LaRu2P2 (#139) / PET-MAD-S 1.6 (machine-learned potential) / atomic volume 18.1 A^3/atom
LiRuIn2 (#225) / LDA / density of states N(E) averaged over approximately EF ± 0.2 eV 0.477 states/eV per atom / ⟨vF⟩ 6.633 10⁵ m/s
La2S3 (#164) / PBE0@PBE / calculated minimum vertical band gap 3.913 eV [expt.: La2S3 (γ, Th3P4-defect structure, I-43d): optical gap = 2.9 eV]
HfTi2C2N (#164) / PET-OMat-S (machine-learned potential) / atomic volume 10.8 A^3/atom
zincblende GaP / PBEsol / electron effective mass 0.30 m_e [expt.: electron mass = 0.25 m_e (n-type, cyclotron mass, B along [100], pulsed-field cyclotron resonance)]
SnH2 (#139) / LDA / atomic volume 11.8 A^3/atom
hexagonal NbB2 / PBEsol / atomic volume 9.1 A^3/atom
HfTaVC2 (#160) / PBEsol (remark: without LO-TO splitting) / highest Γ-point phonon frequency 669 cm⁻¹